Simulation summary

| compound | space group | system | method | remark | result |
|---|---|---|---|---|---|
| monoclinic Y₄SnPTe₂ | P2/m, #10 | point defect Y_Sn (q = 0), 32-atom simulation cell, with respect to the elemental phases | HSE06 hybrid DFT | doubtful: it includes the strain energy of another functional's geometry | E_f 4.70 eV |
| Ge2TiSiO8 | Pmmm | - | SCAN+rVV10 | doubtful: it includes the strain energy of another functional's geometry | ΔH_f -2.54 eV/atom |
| CsPo | P63/mmc | (11-20) surface, 12.4 Å film | DFT (PBEsol) | - | γ_surf 0.21 J/m2 |
| MoIr2 | I41/amd | (101) surface, 7.6 Å film | DFT (PBEsol) | - | vacuum work function 4.95 eV |
| orthorhombic molybdenum(VI) dichloride dioxide | Pmc2₁, #26 | sheet, 2 layers thick | HISS+SOC | - | calculated smallest valence-to-conduction band gap at the same k-point 3.730 eV |
| monoclinic Mg₂Cd₃Zn₃O₈ | Pm, #6 | point defect Zn_Mg (q = 0) (site 1 of 2), 32-atom simulation cell, with respect to the elemental phases | r2SCAN+rVV10 | - | E_f 2.46 eV |
| rhombohedral ZrNb₂N₃ | R32, #155 | point defect C_N, 4.17% C substitution | HSE06 hybrid DFT | - | mean density of states in a window of roughly ±0.4 eV centred on E_F 0.267 states/eV per atom |
| Yb2OS2 | P21/c | (010) surface, 13.4 Å film | r2SCAN+D4 | doubtful: it includes the strain energy of another functional's geometry | γ_surf 1.40 J/m2 |
| tetragonal YRh₂B₂C | I4/mmm, #139 | (100) slab, 3.7 Å slab | HISS+SOC | - | calculated band gap E_g 0.00 eV |
| Ni9InSn2 | P4/mmm | neutral Sn vacancy, 48-atom cell, from the pure elements | SOGGA | doubtful: it includes the strain energy of another functional's geometry | E_f 4.21 eV |
| monoclinic Sr₂SiF₈ | C2/m, #12 | - | DFT (PBEsol) | - | frequency of the lowest Γ-point optical mode (negative values denote imaginary frequencies) 78.79 1/cm |
| triclinic AlGa₅N₅P | P1, #1 | - | HSE06 hybrid DFT | - | calculated band gap E_g 2.51 eV |
| SbS | P-3m1 | - | rVV10 | - | a-axis length 4.054 Å; unit-cell parameter c 22.26 Å |
| TaRh6Pt5 | Cmmm | (010) surface, 17.4 Å film | r2SCAN+SOC | - | mean density of states in a window of roughly ±0.2 eV centred on E_F 1.143 states/eV per atom |
| trigonal HfZrPtSe₆ | P3m1, #156 | - | HSE06 hybrid DFT | - | calculated largest energy gap near the Fermi level 0.508 eV; calculated gap between the highest occupied and lowest unoccupied levels 0.508 eV |
| tetragonal Ta₄Cr | I4/m, #87 | - | SevenNet-l3i5 (machine-learned potential) | - | volume per atom 17.1 A^3/atom |
| Rb2AcLaSe4 | P2/m | Y substituting for La, 1 in 4 | PET-OMat-S (machine-learned potential) | - | energy of substitution 0.38 eV |
| trigonal Sn₃As₂Se₆ | P3̄, #147 | - | r2SCAN meta-GGA | - | a-axis length 7.296 Å; unit-cell parameter c 6.809 Å |
| rhombohedral AuSn₂Bi | R3m, #160 | - | MACE-MPA-0 (machine-learned potential) | - | bulk modulus B 50 GPa |
| tetragonal Rb₂AgAuH₆ | I4/mmm, #139 | (100) slab, 5.8 Å slab | LAK | doubtful: it includes the strain energy of another functional's geometry | γ_surf 0.21 J/m2 |
| Bi2Sb2Se3Te3 | - | sheet | HISS | - | EA 4.90 eV |
| rhombohedral HgZn₃S₃Se | R3m, #160 | point defect V_Se (q = 0), supercell of 32 atoms | rev-vdW-DF2 | - | calculated largest energy gap near the Fermi level 0.994 eV; calculated gap between the highest occupied and lowest unoccupied levels 0.994 eV |
| zinc telluride | - | point defect Be_Zn, site fraction 1/16 | DFT (PBEsol) | - | energy of substitution 0.19 eV |
| orthorhombic AuSn₄Sb₃ | Pmn2₁, #31 | point defect Au_Sn (q = 0) (site 1 of 3), 32-atom simulation cell, with respect to the elemental phases | DFT (PBEsol) | - | E_f 0.30 eV |